Computed values

rhombohedral In3AsSe3 (R3m) was studied in r2SCAN meta-GGA, where its Pekar factor 1/ε_∞ − 1/ε_0 for hot-carrier cooling equals 0.0404. Within r2SCAN meta-GGA, rhombohedral RbIrS2 (R3m) is found to have a Pekar factor 1/ε_∞ − 1/ε_0 for hot-carrier cooling of 0.0274. hexagonal NaNbS2 (P6_3/mmc) was studied in r2SCAN meta-GGA, where its Pekar factor 1/ε_∞ − 1/ε_0 for hot-carrier cooling equals 0.0149. Within r2SCAN meta-GGA, hexagonal NaGeAs (P6_3mc) is found to have a Pekar factor 1/ε_∞ − 1/ε_0 for hot-carrier cooling of 0.0296.